DFT results

PBEsol gives S randomly substituted for C in tungsten monocarbide (WC) [#187] (11.8 per 100 lattice sites, or 24% of the C sites) a N(E_F) of 0.29 states/(eV atom).
PBEsol gives Ca randomly substituted for Al in Al2Ca [#227] (5.9 per 100 lattice sites, or 9% of the Al sites) a N(E_F) of 0.50 states/(eV atom).
r²SCAN gives a freestanding 0.18-nm-thick (010)-oriented thin film of dinickel silicide (Ni2Si) [#62] (1 atomic layer) (remark: magnetic here, unlike the bulk, perhaps spuriously) a N(E_F) of 0.437 states/(eV atom).
PBEsol on rescaled r2SCAN geometries predicts that a freestanding 0.21-nm-thick (110)-oriented thin film of rhodium aluminide (RhAl) [#221] (1 atomic layer) has a N(E_F) of 1.19 states/(eV atom).
LDA on PBEsol geometries gives C atoms dispersed at random in the lattice interstices of copper dialuminide (CuAl2) [#140] (11.9 per 100 lattice sites) a N(E_F) of 0.25 states/(eV atom).
PBEsol gives randomly placed interstitial O atoms in Al3Zr [I4/mmm] (D023 structure, 2.9 per 100 lattice sites) a N(E_F) of 0.29 states/(eV atom).
LDA on PBEsol geometries predicts that randomly placed interstitial O atoms in VSi2 [P6222] (3.2 per 100 lattice sites) (remark: the interstitials may not be on their most stable site) has a N(E_F) of 0.57 states/(eV atom).
PBEsol predicts that a freestanding 1.73-nm-thick (100)-oriented thin film of cobalt metal (Co) [#225] (10 atomic layers) has a N(E_F) of 1.16 states/(eV atom).
PBEsol + non-self-consistent spin-orbit coupling on rescaled r2SCAN geometries gives an unsupported nanowire of diameter 0.82 nm with its axis along [110], made of tungsten silicide (WSi2) [#139] (18 atoms per repeat, as W6Si12) (remark: partly reconstructed from the ideal cut) a N(E_F) of 0.522 states/(eV atom).
PBEsol gives Si randomly substituted for Rh in Rh2Si [#62] (6.2 per 100 lattice sites, or 9% of the Rh sites) (remark: the perfect host distorts too) a N(E_F) of 0.53 states/(eV atom).
r2SCAN on PBEsol geometries gives amorphous-phase Ti72Si18N10 (melt-quenched) (remark: a learned potential made the glass) an electronic density of states at the Fermi energy of 0.86 states/(eV atom).
r2SCAN on PBEsol geometries predicts that randomly located ruthenium vacancy defects (V_Ru) in ruthenium monoaluminide (RuAl) [#221] (6.1 per 100 lattice sites, or 12% of the Ru sites) has a N(E_F) of 0.71 states/(eV atom).